Computed values

GeSiO4 (C2221) was studied in SevenNet-l3i5 (machine-learned potential), where its volume equals 15.4 Å³ per atom.
MgHfZnGa (Pmmm) was studied in HISS, where its calculated band-gap energy equals 0.00 eV.
lithium aluminum diselenide (LiAlSe2) (P-3m1, No. 164) was studied in AM05, where its m$_{e}$* equals 0.36 mₑ.
Within DFT-HSE06, SrMg2Au (Cmcm) is found to have a calculated band-gap energy of 0.00 eV.
Within r2SCAN+D3(BJ), Pt$_{2}$SSe$_{3}$ (Cm, monoclinic) (under 6 GPa pressure) is found to have a lowest optical-branch frequency at the BZ center (negative for an imaginary mode) of 99.49 1/cm.
KNaCs2Se2 (P4mm) was studied in DFT-r2SCAN, where its hole effective mass (harmonic mean over directions) equals 1.783 mₑ and its median optical transition energy equals 5.329 eV.
Within SCAN+rVV10, PbCdSn2Sb4 (I-4) is found to have a volume of 36.9 Å³ per atom.
Within r2SCAN-L, TiWC (I4$_{1}$md, tetragonal) is found to have a volume of 12.6 Å³ per atom.
GaAl$_{3}$P$_{2}$Sb$_{2}$ (R3m, rhombohedral) (under +2.4% shear between [11-20] and [1-100]) was studied in DFT-r2SCAN (remark: without LO-TO splitting), where its top zone-centre optical mode equals 435 1/cm.
SnPt$_{2}$Se$_{6}$ (P-3m1, trigonal) was studied in HSE06+D3(BJ), where its D(E) averaged from about 0.2 eV below to about 0.2 eV above E$_{F}$ equals 0.080 states/eV per atom, its G$_{H}$ equals 32.97 GPa, its isotropic Young's modulus in the Voigt–Reuss–Hill (VRH) scheme equals 83.20 GPa, its elastic stiffness constant C$_{11}$ equals 176.3 GPa, its elastic stiffness constant C$_{12}$ equals 60.18 GPa and its elastic stiffness constant C$_{13}$ equals 35.38 GPa.
K4OBrI (I4mm, No. 107) was studied in DFT-PBEsol, where its formation enthalpy equals -1.47 eV atom⁻¹.
Within DFT-PBEsol, Cr3Si-type Mo$_{3}$Al is found to have a volume of 14.9 Å³ per atom.
Within MS1, Sc$_{2}$TiZn (P4/mmm, tetragonal) is found to have a D(E) averaged from about 0.2 eV below to about 0.2 eV above E$_{F}$ of 0.890 states/eV per atom and an average Fermi velocity of 2.320 10⁵ m/s.
Within HSE06+D3, stibnite antimony trisulfide is found to have a longest center-to-vertex distance in the Sb coordination polyhedron of 2.823 angstrom.
Within DFT (LDA), Ti6Ga2C (P4/mmm) (+1% uniaxial strain along [001]) is found to have a volume of 14.4 Å³ per atom.
MoPt2-type VNi$_{2}$ (-1.6% equibiaxial strain in (010)) was studied in OFR2, where its D(E) averaged from about 0.2 eV below to about 0.2 eV above E$_{F}$ equals 0.825 states/eV per atom and its average Fermi velocity equals 3.680 10⁵ m/s.